Pb5 S1 Te4 [I4/mmm, #139], pressurized to 0.5 GPa
functional: DFT-PBE
change in volume: -1.219 %

Al1 In1 [R$\bar{3}$m, #166], pressurized to 8 GPa
functional: DFT-PBEsol
change in volume: -10.36 %

Mo1 Re1 S4 [R3m, #160], pressurized to 1.5 GPa
functional: PBE+D3(BJ)
change in volume: -2.723 %

As1 Cu1 F3 Li4 [P6/mmm, #191], pressurized to 3 GPa
functional: DFT-PBEsol
change in volume: -6.401 %

Al1 Cu4 Ni2 Pt1 [R$\bar{3}$m, #166], pressurized to 12 GPa
functional: DFT-PBEsol
change in volume: -5.450 %

F1 Ni1 P1 Sn1 [P4/mmm, #123], pressurized to 12 GPa
functional: DFT-PBE
change in volume: -13.31 %

Bi1 Ge1 S4 Sb1 [I$\bar{4}$m2, #119], pressurized to 4 GPa
functional: DFT-PBEsol
change in volume: -5.402 %

Hg1 S1 Te1 Zn1 [R3m, #160], pressurized to 4 GPa
functional: DFT-PBE
change in volume: -6.917 %

Cd1 O2 Sn1 [P4/nmm, #129], pressurized to 3 GPa
functional: DFT-r2SCAN
change in volume: -4.861 %

Cu3 Mg1 S4 [P4mm, #99], pressurized to 4 GPa
functional: DFT-PBE
change in volume: -9.365 %

Pd1 Re1 Te4 [P$\bar{3}$m1, #164], pressurized to 3 GPa
functional: rev-vdW-DF2
change in volume: -4.783 %

Al5 As3 In1 N3 [P3m1, #156], pressurized to 8 GPa
functional: PBE+D3(BJ)
change in volume: -9.023 %

ScV3As5 [P-62m], at 6 GPa
functional: DFT-PBEsol
change in volume: -7.327 %

O5 Sb1 Ta1 [I4mm, #107], pressurized to 9 GPa
functional: DFT-PBEsol
change in volume: -6.806 %

MgZnSe2 [R-3m], at 1.5 GPa
functional: DFT-PBE
change in volume: -2.160 %

Hf2 O9 Pb3 Ti1 [P4/mmm, #123], pressurized to 4 GPa
functional: DFT-PBE
change in volume: -2.258 %

Hf1 Pb3 Se9 Zr2 [P3m1, #156], pressurized to 2 GPa
functional: DFT-r2SCAN
change in volume: -3.582 %

Al1 In1 N10 Sc8 [R$\bar{3}$m, #166], pressurized to 9 GPa
functional: DFT-PBE
change in volume: -4.071 %

Fe1 Ir1 Li2 O4 [R$\bar{3}$m, #166], pressurized to 1.5 GPa
functional: DFT-PBE
remark: doubtful: the run may have ended in a false, metastable or unconverged electronic or spin state
change in volume: -1.149 %

Br2 Mo1 N2 W1 [P$\bar{6}$m2, #187], pressurized to 10 GPa
functional: PBE+D3(BJ)
change in volume: -7.426 %

YIn2AlN4 [I4/mmm], at 2 GPa
functional: DFT-PBE
change in volume: -1.179 %

VFeC [P3m1], at 2 GPa
functional: DFT-PBEsol
change in volume: -0.851 %

Al2 Co1 Cu1 [P4/mmm, #123], pressurized to 7.5 GPa
functional: DFT-PBEsol
change in volume: -4.247 %

gamma-TiCu [P4/nmm], at 2 GPa
functional: DFT-PBE
change in volume: -1.469 %